Calculated properties

| Compound | Case | Theory | Remark | Fermi level above the amorphous ZrO2 VBM at which charge states +2 and 0 have equal formation energy [eV] |
|---|---|---|---|---|
| oxygen vacancy near the a-ZrO2/a-SiO2 interface | 4.7 Å into the amorphous ZrO2 from interface 2, at a site bonded to 2 Zr | TASK | one site in one model; the glass itself may hold the carrier; includes a wider rearrangement of the stack; not converged with the cell's size; an unsure charge correction; a lower structure may be missing; the same calculation in HSE06 missed its lab check | 4.15 |